Simulation summary

Within r2SCAN+U, MnInF3 (Pm-3m) is found to have a bulk modulus K of 74 GPa.

hexagonal LiAlMo4O8 (P63mc) was studied in r2SCAN+U, where its formation energy equals -2.2 eV atom⁻¹.

Within DFT-r2SCAN, α-lithium nitride is found to have a total magnetic moment per atom of 0.0 Bohr magnetons per atom.

Within DFT-r2SCAN, Ti3C (P63/mmc) (remark: the magnetic order is undecided) is found to have a maximum on-site magnetic moment of 0.42 Bohr magnetons, a J_s of 0.00 T, an absolute spin polarisation at the Fermi level of 0.00 % and an energy gain of the FM state over the most stable alternative spin configuration of -2 meV per magnetic atom.

hexagonal Ru5B2 (P63/mmc) was studied in DFT-r2SCAN, where its formation energy equals -0.1 eV atom⁻¹.

tetragonal Fe3Al4Ge (P4/nmm) was studied in DFT-r2SCAN, where its calculated band gap equals 0.0 eV.

Within DFT-r2SCAN, orthorhombic GeRu2O5 (Cmc21) is found to have a total magnetic moment per atom of 0.0 Bohr magnetons per atom.

orthorhombic Nb2S3 (Pnnm) was studied in r2SCAN+rVV10, where its formation energy equals -1.4 eV atom⁻¹.

hexagonal CoRu(10-12) surface (P63/mmc) was studied in DFT-r2SCAN, where its surface formation energy equals 2.5 J/m².

tetragonal Mn3CuPo4 (P4/nmm) was studied in DFT-r2SCAN, where its formation energy equals -0.2 eV atom⁻¹.

hexagonal Zr3O(10-13) surface (P6222) was studied in DFT-PBEsol, where its WF equals 3.6 eV.

Within DFT-r2SCAN, trigonal YGe3N3 (P-3m1) is found to have a total magnetic moment per atom of 0.0 Bohr magnetons per atom.